Calculated properties

When a Ga atom (bonded to 4 O at 1.82 to 1.91 Å) in amorphous mixed oxide of indium, gallium and zinc in the atomic proportions 1:3:6 (no defects, quench #6) is calculated with HSE06 on r2SCAN geometries (remark: such values missed their lab check; a learned potential made the glass), the quadrupole coupling C_Q of ⁷¹Ga is 19.1 MHz. When a Ga atom (bonded to 4 O; 3.11 Å from the defect) at interstitial H (charge -1; as H on metal; nearest metals In at 1.7 Å, In at 3.0 Å, Ga at 3.1 Å, Ga at 3.3 Å and Ga at 3.6 Å) in amorphous mixed oxide of indium, gallium and zinc in the atomic proportions 2:3:1 is calculated with LAK on r2SCAN geometries (remark: such values missed their lab check; a learned potential made the glass; usually not the lowest form at this charge), the quadrupole coupling C_Q of ⁷¹Ga is 14.2 MHz. When a Ga atom (bonded to 5 O at 1.88 to 2.27 Å) in non-crystalline In-Ga oxide of metal composition In:Ga = 1:1 (no defects, quench #7) is calculated with DFT (r2SCAN) (remark: such values missed their lab check; a learned potential made the glass), the quadrupole coupling C_Q of ⁷¹Ga is -17.2 MHz and the field-gradient asymmetry η is 0.84. When a Ga atom (bonded to 4 O at 1.83 to 1.89 Å) in amorphous In-Ga-Zn oxide (In:Ga:Zn = 1:2:1) (defect-free, quenched sample 7) is calculated with HSE06 on r2SCAN geometries (remark: such values missed their lab check; a learned potential made the glass), the quadrupole coupling C_Q of ⁷¹Ga is 9.3 MHz. When a Ga atom (bonded to 4 O; 2.66 Å from the defect) at an O vacancy holding two H (charge 0; as two H on metals; the missing O was bonded to 3 Ga; nearest metals Ga at 1.9 Å, Ga at 2.2 Å, Ga at 2.6 Å, Ga at 2.7 Å and Ga at 2.9 Å) in amorphous Ga2O3 is calculated with LAK on r2SCAN geometries (remark: such values missed their lab check; a learned potential made the glass), the quadrupole coupling C_Q of ⁷¹Ga is -10.4 MHz. When a Ga atom (with a share of the trapped electrons; neighbours O at 1.85, 1.88 and 1.90 Å; nearest metal Zn at 2.49 Å; 4.39 Å from the defect) at interstitial H (charge -1; as a hydroxyl; nearest metals Ga at 2.3 Å, Zn at 2.4 Å, Ga at 2.5 Å, Ga at 2.5 Å and Zn at 2.7 Å) in amorphous Ga-Zn oxide (Ga:Zn = 2:1) is calculated with HSE06 on r2SCAN geometries (remark: such values missed their lab check; a learned potential made the glass; metals trap two of the electrons; includes a lasting rearrangement of the glass), the quadrupole coupling C_Q of ⁷¹Ga is -12.9 MHz and the field-gradient asymmetry η is 0.75. We ran HSE06 on r2SCAN geometries on a Ga atom (bonded to 4 O; 2.96 Å from the defect) at an O vacancy with one H 3.6 Å away (charge -1; as H on metal; the missing O was bonded to 1 Ga and 3 Zn; the metals nearest to the vacant site are Zn at 1.2 Å, Ga at 1.6 Å, Zn at 2.4 Å, Ga at 3.0 Å and Ga at 3.5 Å) in amorphous In-Ga-Zn oxide (In:Ga:Zn = 1:3:2) (remark: such values missed their lab check; a learned potential made the glass; metals trap two of the electrons, and in HSE06 such forms are almost never as stable as charge +1) and found that its quadrupole coupling C_Q of ⁷¹Ga is 23.0 MHz. When a Ga atom (bonded to 4 O at 1.84 to 1.85 Å) in amorphous In-Ga-Zn oxide (In:Ga:Zn = 1:4:1) (defect-free, quenched sample 4) is calculated with DFT (r2SCAN) (remark: such values missed their lab check; a learned potential made the glass), the quadrupole coupling C_Q of ⁷¹Ga is 11.0 MHz and the field-gradient asymmetry η is 0.47. We ran LAK on r2SCAN geometries on a Ga atom (bonded to 4 O; 3.87 Å from the defect) at interstitial H (charge -1; as a hydroxyl; nearest metals Zn at 2.6 Å, Ga at 2.6 Å, Zn at 2.7 Å, Zn at 2.8 Å and Ga at 2.9 Å) in non-crystalline Ga-Zn oxide of metal composition Ga:Zn = 1:1 (remark: such values missed their lab check; a learned potential made the glass; metals trap two of the electrons) and found that its quadrupole coupling C_Q of ⁷¹Ga is 24.5 MHz. We ran HSE06 on r2SCAN geometries on a Ga atom (bonded to 4 O; 3.36 Å from the defect) at an O vacancy with one H 2.4 Å away (charge -1; as H on metal; the missing O was bonded to 3 Ga; the metals nearest to the vacant site are Ga at 1.5 Å, Ga at 1.7 Å, Ga at 2.1 Å, Ga at 3.1 Å and Zn at 3.4 Å) in non-crystalline Ga-Zn oxide of metal composition Ga:Zn = 5:1 (remark: such values missed their lab check; a learned potential made the glass; metals trap two of the electrons) and found that its quadrupole coupling C_Q of ⁷¹Ga is 7.7 MHz. When a Ga atom (bonded to 4 O; 2.64 Å from the defect) at interstitial H (charge +1; as a hydroxyl; nearest metals In at 2.5 Å, In at 2.6 Å, Ga at 2.6 Å, In at 3.0 Å and In at 3.3 Å) in non-crystalline In-Ga oxide of metal composition In:Ga = 2:1 is calculated with HSE06 on r2SCAN geometries (remark: such values missed their lab check; a learned potential made the glass), the quadrupole coupling C_Q of ⁷¹Ga is 6.0 MHz. When a Ga atom (bonded to 5 O; 2.48 Å from the defect) at an O vacancy holding one H (charge -1; as H on metal; the missing O was bonded to 4 Ga; nearest metals Ga at 1.4 Å, Ga at 1.8 Å, Ga at 2.3 Å, Ga at 2.5 Å and Ga at 3.3 Å) in non-crystalline In-Ga oxide of metal composition In:Ga = 1:5 is calculated with LAK on r2SCAN geometries (remark: such values missed their lab check; a learned potential made the glass; it may ionize in a larger cell; metals trap two of the electrons, and in HSE06 such forms are almost never as stable as charge +1), the quadrupole coupling C_Q of ⁷¹Ga is -15.5 MHz. We ran DFT (r2SCAN) on a Ga atom (bonded to 4 O; 3.67 Å from the defect) at an O vacancy with one H 2.2 Å away (charge -1; as H on metal; the missing O was bonded to 1 In, 1 Ga and 1 Zn; the metals nearest to the vacant site are In at 1.6 Å, Ga at 1.7 Å, Zn at 2.5 Å, Zn at 2.7 Å and Ga at 3.7 Å) in a-InGaZnO4 (remark: such values missed their lab check; a learned potential made the glass; metals trap two of the electrons, and in HSE06 such forms are almost never as stable as charge +1) and found that its quadrupole coupling C_Q of ⁷¹Ga is -13.2 MHz and its field-gradient asymmetry η is 0.68. We ran LAK on r2SCAN geometries on a Ga atom (bonded to 4 O; 3.57 Å from the defect) at an O vacancy holding two H (charge +2; as one H on metal and a hydroxyl; the missing O was bonded to 2 In and 2 Ga; nearest metals Ga at 1.7 Å, In at 2.3 Å, In at 2.4 Å, Ga at 2.6 Å and In at 3.5 Å) in amorphous In-Ga-Zn oxide (In:Ga:Zn = 3:2:1) (remark: such values missed their lab check; a learned potential made the glass) and found that its quadrupole coupling C_Q of ⁷¹Ga is 17.4 MHz. When a Ga atom (bonded to 6 O; 2.41 Å from the defect) at interstitial H (charge -1; as a hydroxyl; nearest metals Ga at 2.4 Å, In at 2.6 Å, In at 2.7 Å, In at 2.8 Å and In at 2.9 Å) in amorphous In-Ga oxide (In:Ga = 3:1) is calculated with HSE06 on r2SCAN geometries (remark: such values missed their lab check; a learned potential made the glass; metals trap two of the electrons, and in HSE06 such forms are almost never as stable as charge +1; includes a lasting rearrangement of the glass), the quadrupole coupling C_Q of ⁷¹Ga is 20.3 MHz. When a Ga atom (bonded to 4 O; 3.59 Å from the defect) at interstitial H (charge -1; as H on metal; nearest metals Ga at 1.6 Å, In at 2.2 Å, Zn at 2.6 Å, Zn at 2.7 Å and Ga at 3.6 Å) in amorphous mixed oxide of indium, gallium and zinc in the atomic proportions 1:1:2 is calculated with DFT (r2SCAN) (remark: such values missed their lab check; a learned potential made the glass; usually not the lowest form at this charge; includes a lasting rearrangement of the glass), the quadrupole coupling C_Q of ⁷¹Ga is -10.6 MHz and the field-gradient asymmetry η is 0.49. We ran HSE06 on r2SCAN geometries on a Ga atom (bonded to 5 O; to 4 O without the defect; 3.01 Å from the defect) at an O vacancy holding two H (charge 0; as two H on metals; the missing O was bonded to 3 Ga; nearest metals Ga at 1.9 Å, Ga at 2.3 Å, Ga at 2.7 Å, Ga at 3.0 Å and Ga at 3.3 Å) in non-crystalline In-Ga oxide of metal composition In:Ga = 1:2 (remark: such values missed their lab check; a learned potential made the glass; includes a lasting rearrangement of the glass) and found that its quadrupole coupling C_Q of ⁷¹Ga is 32.0 MHz. We ran HSE06 on r2SCAN geometries on a Ga atom (bonded to 4 O at 1.83 to 1.89 Å) in non-crystalline Ga-Zn oxide of metal composition Ga:Zn = 1:5 (no defects, quench #3) (remark: such values missed their lab check; a learned potential made the glass) and found that its quadrupole coupling C_Q of ⁷¹Ga is -13.3 MHz. When a Ga atom (bonded to 4 O; to 5 O without the defect; 2.06 Å from the defect) at an O vacancy (charge +2; the missing O was bonded to 2 In and 1 Ga; nearest metals In at 2.0 Å, Ga at 2.1 Å, In at 2.7 Å, Zn at 3.1 Å and Ga at 3.1 Å) in amorphous mixed oxide of indium, gallium and zinc in the atomic proportions 4:1:1 is calculated with LAK on r2SCAN geometries (remark: such values missed their lab check; a learned potential made the glass), the quadrupole coupling C_Q of ⁷¹Ga is 10.0 MHz. We ran HSE06 on r2SCAN geometries on a Ga atom (bonded to 4 O; 3.78 Å from the defect) at interstitial H (charge +1; as a hydroxyl; nearest metals Zn at 2.4 Å, Zn at 2.5 Å, Zn at 2.7 Å, Zn at 2.8 Å and Ga at 3.1 Å) in amorphous In-Ga-Zn oxide (In:Ga:Zn = 3:1:2) (remark: such values missed their lab check; a learned potential made the glass; the sign means little, as η is near 1) and found that its quadrupole coupling C_Q of ⁷¹Ga is -13.3 MHz.